HISS run on SiGe7 in P-4m2, -1% uniaxial strain along [110] finished: theoretical E_g (direct) = 1.330 eV, ΔE vs. the undeformed cell = 0.825 meV/atom, uniaxial tensile stress (negative in compression) = -1.198 GPa
DFT (PBEsol) run on wurtzite MgS in P63mc, hexagonal wurtzite as starting point finished: theoretical E_g (direct) = 3.314 eV